Crystal & Space group & Method & Result \\
\hline
BaRu2Sb2 & I4/mmm & r²SCAN+rVV10 & mass density 8.04 g cm⁻³; energy relative to competing phases 58 meV atom⁻¹; cohesion energy 4.76 eV per atom; Fermi-level density of states 0.32 per eV per atom \\
Ga2NaRbAs2 & P-6m2 & r2SCAN & mass density 4.51 g cm⁻³; cohesion energy 2.68 eV per atom; Fermi-level density of states 0.02 per eV per atom \\